Simulation summary

Formula, System, Theory, Remark, Result
clean (10-10)-oriented slab of wurtzite ZnO, "top Zn atom (originally bonded to 3 O) carrying 2 CF3COO (the surface has 2 H on its O atoms), in-plane supercell area: 1.34 nm2", r2SCAN+rVV10, a state may be metastable, Bader partial charge on the zinc atom 1.37 e; total ligand charge from Bader analysis -1.53 e; outward atomic displacement of Zn 0.56 Å; minimum Zn-surface bond length 1.98 Å; number of bonds still linking the Zn atom to the surface 3
ZnF2(110), "top Zn atom (originally bonded to 5 F) carrying 1 I (the surface has 1 F fewer), 1.65 nm² cell", r2SCAN+rVV10, -, Bader partial charge on the zinc atom 1.41 e; outward atomic displacement of Zn 0.12 Å; minimum Zn-surface bond length 2.04 Å; number of bonds still linking the Zn atom to the surface 5